compound; symmetry; case; theory; remark; substitution energy [eV]
MgLa2Ir4Si3; No. 21; Ru_{Ir} defect (site 2 of 3), sublattice concentration 1/12; PBEsol; -; 0.37
Cu17In2; R-3m; Ni substituting for Cu (14-fold site), 1 in 34; SevenNet-0 (machine-learned potential); -; 0.02
Y8Ge5Te; I-4; Si substituting for Ge (site 1 of 2), 1 in 10; r2SCAN+rVV10; -; 0.41
chalcopyrite cadmium silicon phosphide; -; Ge_{Cd} defect, sublattice concentration 1/10; optB88-vdW; doubtful: it includes the strain energy of another functional's geometry; 1.50
GaAl3Sb4; I-42m; Bi substituting for Sb, 1 in 20; r2SCAN; -; 0.54
M-gadolinium tantalate; -; F_{O} defect (4-fold site), sublattice concentration 1/16; PBEsol; -; 1.26
A15 V3Au; No. 223; Y_{Au} defect, sublattice concentration 1/8; r2SCAN+D3(BJ); -; 3.12
AlB2-type YB2; P6/mmm; Ca substituting for Y, 1 in 8; r2SCAN; -; 1.58
Cs2GeAs2; No. 72; Te_{As} defect, sublattice concentration 1/12; HSE06; -; -0.06
tetragonal iron disilicide; -; Rh_{Si} defect, sublattice concentration 1/16; PBEsol; -; 0.47
HfSiO4 (hafnium silicate); No. 141; Pb_{Hf} defect, sublattice concentration 1/6; r2SCAN; doubtful; 9.74
UWB4; Cmmm; Sr substituting for U, 1 in 4; LDA; doubtful: it includes the strain energy of another functional's geometry; 1.64
phenacite-type germanium nitride; -; Ta_{Ge} defect, sublattice concentration 1/12; vdW-DF2; doubtful: it includes the strain energy of another functional's geometry; -1.55
stannite-type Cu2CdSnTe4; -; Mn_{Cd} defect, sublattice concentration 1/4; PET-OMat-S (machine-learned potential); -; 0.66
TlCuMnSe2; No. 119; Al_{Mn} defect, sublattice concentration 1/5; LDA; "not the ground state; doubtful: it includes the strain energy of another functional's geometry"; -1.49
TaNiSi; R-3m; Zn substituting for Si, 1 in 8; PET-OMat-S (machine-learned potential); -; 0.96
Ti4ZnInO2; P-6m2; Sn substituting for Ti (site 1 of 2), 1 in 16; PBEsol; -; 2.29
CsLi2BiBr6; R-3; Na substituting for Li, 1 in 6; PET-OMat-S (machine-learned potential); -; -0.05
Sr2CaZn3Sn4; No. 21; Ba_{Sr} defect, sublattice concentration 1/6; PBEsol; -; -0.25
SrAl2Te4; No. 125; Mg_{Al} defect (site 2 of 2), sublattice concentration 1/8; HSE06; doubtful: it includes the strain energy of another functional's geometry; 0.65
Y3GaS6; No. 36; Sn_{Ga} defect, sublattice concentration 1/4; r2SCAN; -; 1.95
ScAl2CNO; R-3m; Cl substituting for O, 1 in 8; SevenNet-0 (machine-learned potential); -; 4.14
Zr2Cu2P3; No. 2; O_{P} defect (next to 4 Cu and 3 Zr), sublattice concentration 1/12; HSE06; -; -1.19
rock-salt SrO; Fm-3m; Bi substituting for Sr, 1 in 16; HSE06; doubtful: it includes the strain energy of another functional's geometry; 6.29
Ruddlesden–Popper Sr3Ti2O7; -; Si_{Ti} defect, sublattice concentration 1/8; mBEEF; doubtful: it includes the strain energy of another functional's geometry; 2.15
Ag5Cu4; No. 12; Pt_{Ag} defect (site 2 of 3), sublattice concentration 1/20; HSE06; doubtful: it includes the strain energy of another functional's geometry; -0.46
La6IrP2Se3; P-1; Te substituting for Se (site 2 of 2), 1 in 9; r2SCAN+SOC; doubtful: it includes the strain energy of another functional's geometry; 0.99
Nb3Ir4Zn; No. 123; Ni_{Ir} defect (next to 4 Ir and 8 Nb), sublattice concentration 1/16; r2SCAN+rVV10; -; 0.93
η2-AlCu; -; In_{Cu} defect (site 3 of 3), sublattice concentration 1/15; PET-MAD-S 1.6 (machine-learned potential); -; 1.96
Ca2AgIn; No. 225; Hg_{Ag} defect, sublattice concentration 1/8; PET-OMAD-S (machine-learned potential); -; -0.78
Mg2Zn6S7Se; P3m1; Cl substituting for S (site 4 of 7), 1 in 21; r2SCAN+rVV10; -; 1.97
HgZn2S2Se; No. 156; Mg_{Hg} defect, sublattice concentration 1/4; PBEsol; -; -2.52